Computed values

- rhombohedral Ti$_4$Mo$_3$ (R$\bar{3}$m, #166): SevenNet-l3i5 (machine-learned potential) V/N 16.1 Å3/atom
- orthorhombic TaNbNi (Fmmm, #69): PET-OMat-S (machine-learned potential) V/N 15.7 Å3/atom
- tetragonal Ca$_3$PClI$_2$ (P4/mmm, #123): r²SCANh V/N 31.5 Å3/atom
- triclinic MnFeAu$_4$Ag$_{12}$ (P$\bar{1}$, #2): MACE-MPA-0 (machine-learned potential) V/N 17.6 Å3/atom
- rhombohedral Ag$_2$Pt$_3$Cu$_3$ (R$\bar{3}$m, #166): EAM (force field) V/N 13.9 Å3/atom
- monoclinic SnPbHgO$_2$Cl$_2$ (Cm, #8): MS1 V/N 22.7 Å3/atom
- orthorhombic ordered Ga$_{0.5}$Al$_{0.5}$N (Pna2$_1$, #33): HSE06 hybrid DFT V/N 10.9 Å3/atom
- monoclinic FePtNi$_4$ (P2/m, #10): DFT (PBEsol) V/N 11.4 Å3/atom